Simulation summary

Crystal	Case	Method	Shortest Ag-H distance [Å]
one Ag atom on free-standing graphene with a divacancy whose 4 rim atoms each carry one H	at the transition state for passing through	r2SCAN+rVV10	2.07